Calculated properties

5-layer stack of WSe2 in AbA CaC AbA BaB AcA stacking, sites lettered from the bottom, anions in capitals / optB86b-vdW (remark: not checked against measurements) / lattice constant (fixed at the lone layer's): 3.297 Å / interlayer binding energy (per interface): 24.97 meV/Å² / electrostatic potential step (vacuum above minus below): -50.8 mV / out-of-plane 2D polarization (positive upward): -0.450 pC/m
Hf(NH)I4(a) → Hf(NH)I3(a) + I(a) on HfN(100)-Hf/N / harmonic transition-state theory on RPBE//rev-vdW-DF2 (remark: the program warned about an electronic state) / log10 of the forward rate constant in s⁻¹ (200 °C): 8.9 / log10 of the forward rate constant in s⁻¹ (300 °C): 9.5 / log10 of the forward rate constant in s⁻¹ (400 °C): 10.0 / log10 of the backward rate constant in s⁻¹ (300 °C, per site at unit coverages): 1.6
diamond cubic elemental silicon, defect pair of a Si interstitial and Ge at a substitutional site, charge +1, spin 1/2, about Cs symmetry, nucleus: Si with 4 Si at 2.35 to 2.37 Å, 4.48 Å from the atom with the most spin, mean of 2 alike / r²SCAN on HSE06 geometries (remark: this charge is never the stable one) / net spin on the atom (in its Voronoi cell): 0.026 electrons
indium zinc oxide (amorphous, 1 In per 1 Zn), O atom (bonded to 1 In and 3 Zn at 1.93 to 2.25 Å), defect-free, quenched sample 3 / LAK on r²SCAN geometries (remark: such values missed their lab check; a learned potential made the glass) / quadrupole coupling C_Q of ¹⁷O: 2.45 MHz
Mo(110), with half a layer of O in threefold hollows (2×1), intact adsorbed H2O2, coverage 0.89 per nm² / r²SCAN on r²SCAN+rVV10 geometries (remark: at best metastable, as a reacted form is lower) / work function with the adsorbate: 4.56 eV
OH-terminated amorphous SiO2 (4.1 OH nm⁻²), band of the bend of OH bonded to Si (mixed with the Si-O stretch of OH bonded to Si; motion of the slab's own bonds; the 4th highest in wavenumber of 4 such; one mode per cell) at the reacting site before the step O-H* + SiMe2(NMe2)2 → O-SiMe(NMe2)2* + CH4, 1.5 nm² cell / rev-vdW-DF2 (remark: such values missed their lab check in r2SCAN+rVV10; one small patch, and a learned potential made the glass; less sure, as it couples to atoms that were held) / harmonic wavenumber: 818 cm-1
the gas-phase reaction SiH3OC(CF3)(CHC(CF3)(O)) → Hhfac + SiH2, Hhfac: hexafluoroacetylacetone (enol) / ωB97M(2)//PBE0-D3(BJ) (remark: not checked against measurements) / reaction enthalpy at 298 K: 278.0 kJ/mol
a-Al2O3 with a surface OH coverage of 7.2 per nm², TiCl4 adsorbed, 1.11 nm² cell / rev-vdW-DF2//r²SCAN+rVV10 (remark: not checked against measurements; one patch of a glass that a learned potential made; the slab has a lower form) / molecular adsorption energy (negative if bound): -1.27 eV
gaseous SnH2(OH)2, name: dihydridodihydroxotin / ωB97X-D3(BJ) / Sn-H distance (center to ligand): 1.694 Å / Sn-O distance (center to ligand): 1.961 Å / H-Sn-H angle: 119 degrees / smallest H-Sn-O angle: 104 degrees / largest H-Sn-O angle: 112 degrees / O-Sn-O angle: 107 degrees
reaction Ni(EtCp)* → Ni* + (EtCp)* on Ni-terminated δ-Ni2Si(100) (axes b < a < c) / r²SCAN+rVV10//rev-vdW-DF2 (remark: this method puts whole depositions too far uphill) / reaction energy (each species adsorbed separately): 0.53 eV
Ca2InN (Cmcm, No. 63), r2SCAN structure, axes a < c < b / r²SCAN + Boltzmann transport with a constant mean free path (remark: this method missed its lab check; so anisotropic that a polycrystal's value can lie far from the mean; numerically unsure, as it hardly conducts in one direction) / apparent carrier density from the size of the mean Hall coefficient at 295 K: 0.636 ×10²² cm⁻³
amorphous In-Ga-Zn oxide (In:Ga:Zn = 4:2:3), In atom (bonded to 5 O at 2.01 to 2.21 Å), defect-free, quenched sample 3 / r²SCAN with semicore states (remark: such values missed their lab check, which had only other elements; a learned potential made the glass) / quadrupole coupling C_Q of ¹¹⁵In: -151 MHz
gaseous SiMe(OH)⁻, doublet, anion of: hydroxo(methyl)silicon / ωB97X-D3(BJ) (remark: more diffuse functions might bind the anion more; the ion is at best metastable) / Si-C distance: 1.942 Å / Si-O distance: 1.754 Å / C-Si-O angle: 95 degrees
gaseous GaCl(OiPr), name: chloro(isopropoxo)gallium / CCSD(T)//ωB97X-D3(BJ) (remark: not checked against measurements; the ion is at best metastable) / adiabatic ionization energy: 7.43 eV
ligand substitution [Zr(OH)2(H2O)6]²⁺ + C3H4O4 ⇄ [Zr(C3H3O4)(OH)(H2O)5]²⁺ + 2 H2O in aqueous medium, ligand, in any protonation state: malonate / LC-ωPBE-D3(BJ)/SMD//B3LYP-D4 with no outer waters (remark: not checked against measurements, and ωB97M-V/SMD's mean absolute error on binding constants is 8.1 log units) / log10 of the equilibrium constant at 25 °C: 5.4
CO on P's site in free-standing monolayer phosphorene / r²SCAN+rVV10 + spin-orbit coupling (remark: depends on the cell's size; such values missed their lab check) / transition level above valence band (+1/0): -0.29 eV / transition level below conduction band (+1/0): 1.32 eV / transition level relative to the vacuum level (+1/0): -5.48 eV
decomposition of adsorbed CHCHCCCHC to adsorbed CHCHC and adsorbed CCHC on the Ir(211) surface / rev-vdW-DF2 (remark: this method missed its lab check) / activation barrier from the adsorbed reactant: 1.34 eV
free-standing (011) slab of monoclinic (P21/c) Hf0.5Zr0.5O2 with 10 cation layers, Hf and Zr in alternate planes, bare / PBEsol on r²SCAN+rVV10 geometries (remark: not checked against measurements) / surface energy (mean of both faces): 1.56 J/m2 / energy relative to the bulk monoclinic (P21/c) phase: 366.0 meV per cation / magnitude of the difference between its faces' vacuum levels: 0.01 eV
a shorted capacitor of wurtzite AlN (0001) between B-ended TiB2(0001) electrodes, 8 cation planes thick, AlB2-type TiB2 strained to fit the film, abrupt single-domain model / r²SCAN+rVV10 (remark: this method missed its lab check; includes any change in the interface's bonding) / change in the electron barrier on polarization switching (pointing away from the electrode minus toward it): -1.22 eV / change in the electron barrier on polarization switching (pointing away from the electrode minus toward it, scaled to a thick film): -1.17 eV / effective screening length: -0.038 Å
EtSH adsorbed on a free monolayer of h-BN, coverage 0.74 per nm², intact / rev-vdW-DF2//r²SCAN+rVV10 (remark: not checked against measurements) / adsorption energy (negative if bound): -0.30 eV
reaction BF3⁺(g) → BF2(g) + F⁺(g) / ωB97M-V//ωB97X-D3(BJ) (remark: not checked against measurements; unsure, as CCSD(T) disagrees; may be wrong, to judge by measurements) / dissociation energy at 0 K: 9.55 eV
wurtzite Al0.75Sc0.25N with La on 12.5% of the cation sites, stress-free, one quasi-random Al30Sc12La6N48 cell / r²SCAN+rVV10 / static permittivity perpendicular to c (at fixed strain): 11.79 / static permittivity along c (at fixed strain): 15.63
wurtzite AlN alloyed with La at 16.7% of the cation sites, (0001) film at -3% biaxial strain, one quasi-random Al40La8N48 cell, single domain / LDA (remark: not checked against measurements) / piezoelectric constant e33: 0.97 C/m² / piezoelectric constant e31: -0.79 C/m² / piezoelectric constant e15: -0.87 C/m² / piezoelectric constant e31,f of a clamped film: -1.12 C/m²
amorphous InGaZnO4 with a low mass density of 4.75 g cm⁻³, O atom (neighbours Ga at 1.84 Å (which has 3 O), In at 2.12 Å (5 O), In at 2.13 Å (6 O); 2.94 Å from the defect) at an O vacancy (charge 0; the missing O was bonded to 2 Ga and 1 Zn; nearest metals Zn at 1.3 Å, Ga at 1.6 Å, Ga at 1.7 Å, Ga at 3.5 Å and In at 3.8 Å), 1 eV broadening, energy scale calibrated to ZnO's measured peak / LAK with a full core hole on r²SCAN geometries (remark: not checked against measurements; a learned potential made the glass) / peak cross-section of the O K-edge absorption (1st of 3 peaks): 0.87 Mb / peak cross-section of the O K-edge absorption (2nd of 3 peaks): 0.86 Mb / peak cross-section of the O K-edge absorption (3rd of 3 peaks): 0.70 Mb